DFT results

Compound & Space group & Method & Lowest ω_opt(Γ) (< 0 if imaginary) [cm-1] \\
\hline
Ge4 Mg2 S3 Se3 & Cm & HSE06 & -54.98 \\
Co1 Fe2 & P-3m1 & EAM (force field) & 144.8 \\